Simulation summary

ScTi$_{2}$N (space group Cmmm); HSE; incompressibility 131 GPa
SrIr$_{2}$As$_{2}$ (space group I4/mmm); HSE; incompressibility 100 GPa
SrGaN (space group P4/nmm); GGA-PBEsol; incompressibility 68 GPa
In3Ga4SbAs6 (space group Cm); GGA-PBEsol; incompressibility 59 GPa
HgSb$_{2}$S$_{4}$ (space group C2/m); GGA-PBEsol; incompressibility 29 GPa
InGa$_{4}$AlN$_{6}$ (space group P3m1); GFN1-xTB (tight binding); incompressibility 94 GPa
InGa$_{3}$Al$_{2}$Sb$_{6}$ (space group Cm); MACE-MPA-0 (machine-learned potential); incompressibility 48 GPa
Y$_{2}$NBi (space group P4/nmm); GGA-PBEsol; incompressibility 77 GPa
ScTiPtGa (space group P4mm); GGA-PBEsol; incompressibility 131 GPa
RuPdGaAl (space group F$\bar{4}$3m); HSE; incompressibility 201 GPa
TaNbSi (space group Fmmm); HSE; incompressibility 221 GPa
Mg2HgZn3Te6 (space group P3m1); GGA-PBEsol; incompressibility 43 GPa
V$_{3}$Pd (space group Cmmm); SevenNet-l3i5 (machine-learned potential); incompressibility 190 GPa
MgScZr2C (space group P4/mmm); PET-OMAD-S (machine-learned potential); incompressibility 107 GPa
ScNi$_{4}$Ga (space group Cmmm); MACE-MPA-0 (machine-learned potential); incompressibility 147 GPa
TaZrMn$_{4}$ (space group F$\bar{4}$3m); HSE (remark: doubtful); incompressibility 107 GPa
RbKO (space group P4$_{2}$/mmc); GGA-PBEsol; incompressibility 29 GPa
ordered CdS$_{0.375}$Se$_{0.125}$Te$_{0.5}$ (space group P3m1); GGA-PBEsol; incompressibility 47 GPa
SrPbCu$_{2}$As$_{2}$ (space group P$\bar{3}$m1); HSE12; incompressibility 64 GPa
Sc$_{2}$TiAlN (space group P4/mmm); MACE-MPA-0 (machine-learned potential); incompressibility 115 GPa
Ag2AlInSeS3 (space group P1); SevenNet-0+D3(BJ) (machine-learned potential); incompressibility 57 GPa
ordered Nb$_{2}$Te$_{0.75}$Se$_{0.25}$ (space group I4mm); rVV10; incompressibility 66 GPa
Nb$_{6}$IrPt (space group Pm$\bar{3}$); HSE; incompressibility 235 GPa
Mg$_{3}$Te$_{2}$Se (space group Immm); GGA-PBEsol; incompressibility 54 GPa
ordered Hf$_{0.5}$Ti$_{0.5}$NBr (space group P2/m); rVV10; incompressibility 56 GPa
TaIrSn (space group F-43m); PET-OMAD-S (machine-learned potential); incompressibility 199 GPa
La$_{2}$Ti$_{2}$O$_{7}$ (lanthanum dititanate) (space group C2/m); GGA-PBEsol; incompressibility 94 GPa
IrRhHgGa (space group F$\bar{4}$3m); PET-OMAD-S (machine-learned potential); incompressibility 198 GPa
ordered Ba$_{0.5}$Sr$_{0.5}$Cu$_{2}$ (space group P6/mmm); PET-OMat-S (machine-learned potential); incompressibility 40 GPa
SiBiS3 (space group P-31m); PET-OMAD-S+D3(BJ) (machine-learned potential); incompressibility 34 GPa
BaSr2S3 (space group Immm); SevenNet-l3i5 (machine-learned potential); incompressibility 38 GPa
AuGaTe2 (space group I-42d); PBEsol+SOC; incompressibility 55 GPa